At the SevenNet-l3i5 (machine-learned potential) level, AgGeMgZn in F-43m shows an average volume per atom of 18.4 Å³ per atom. At the PBEsol level, MoP3TaW in P-6m2 (P-6m2 order with 0% unlike pairs) shows an average volume per atom of 14.6 Å³ per atom.